First-principles data

PBEsol gives marcasite FeTe2 (space group Pnnm, no. 58) (remark: without LO-TO splitting) an ω_max(Γ) of 278 cm^-1.

PET-OMAD-S+D3(BJ) (machine-learned potential) predicts that KLiBe2As2 (space group P-3m1, no. 164) (remark: doubtful: it relaxed to a cell whose proportions differ from the given one's by over 8%; without LO-TO splitting) has an ω_max(Γ) of 551 cm^-1.

r²SCAN+D3(BJ)-ATM predicts that 2H-ScCuO2 (space group P63/mmc) (-1% uniaxial strain along [1-100]) (remark: without LO-TO splitting) has an ω_max(Γ) of 753 cm^-1.

PBEsol gives RbBeSb (space group P-6m2, no. 187) (remark: without LO-TO splitting) an ω_max(Γ) of 494 cm^-1.

r²SCAN predicts that Tl2TeCl2Br4 (space group I4/m, no. 87) (remark: without LO-TO splitting) has an ω_max(Γ) of 260 cm^-1.

PBEsol gives Au2CuSbSe4 (space group I-42m, no. 121) (external pressure of 1 GPa) (remark: without LO-TO splitting) an ω_max(Γ) of 206 cm^-1.

PBEsol predicts that Mg2Al3InO8 (space group Cm, no. 8) (remark: without LO-TO splitting) has an ω_max(Γ) of 765 cm^-1.

PBEsol gives YNi2Al3 (space group P6/mmm, no. 191) (remark: without LO-TO splitting) an ω_max(Γ) of 495 cm^-1.

rVV10 predicts that Sn3Se4Te2 (space group P3m1, no. 156) (external pressure of 3 GPa) (remark: doubtful: it relaxed to a cell whose proportions differ from the given one's by over 8%; without LO-TO splitting) has an ω_max(Γ) of 185 cm^-1.

PET-MAD-S 1.6 (machine-learned potential) predicts that Ag2MgGeSeTe3 (space group Cm, no. 8) (remark: without LO-TO splitting) has an ω_max(Γ) of 264 cm^-1.

HSE06 predicts that SrHfPtAs2 (space group I-4m2, no. 119) (remark: without LO-TO splitting) has an ω_max(Γ) of 216 cm^-1.

HSE06 predicts that Ti2Ni (space group I4/mmm, no. 139) (-1.2% (001) biaxial strain) (remark: without LO-TO splitting) has an ω_max(Γ) of 329 cm^-1.